Computed values

scalar-relativistic r2SCAN run on an isolated pair of neutral Mg and Sr atoms, lowest electronic state found, head-on collision, by centre-of-mass energy (remark: not checked against measurements) finished: distance of closest approach (at 1000 eV) = 0.4923 Å, distance of closest approach (at 3000 eV) = 0.3207 Å
scalar-relativistic CCSD(T) run on isolated Tc⁰–Sn⁰ atom pair, lowest electronic state found, head-on collision, by centre-of-mass energy (remark: not checked against measurements) finished: distance of closest approach (at 10 eV) = 1.733 Å, distance of closest approach (at 30 eV) = 1.503 Å, distance of closest approach (at 100 eV) = 1.212 Å